Calculated properties

Within transition-state theory on rev-vdW-DF2//r2SCAN+rVV10 (no better than guessing on published processes), the initial uptake of tetrakis(dimethylamido)hafnium after the inhibitor butylphosphonic acid (100 Pa; a full layer wherever it stays) on pair of bare Mo(110) and, as its reference, amorphous HfO2 with 6.7 OH/nm² (precursor partial pressure 10 Pa) (remark: this method missed its lab check on sticking probabilities; first steps on ideal surfaces, not a film's selectivity; one patch of a glass that a learned potential made; this approach missed its lab check on selectivity; uptake on HfO2 is rough; uptake on Mo(110) may be too low) is found to have a log10 of the uptake rate on Mo(110) over that on HfO2 (150 °C) of -62.6 and a log10 of the uptake rate on Mo(110) over that on HfO2 (250 °C) of -50.3.